compound, symmetry, functional, calculated band gap [eV]
Hf3B4, Immm, HSE06 hybrid DFT, 0.0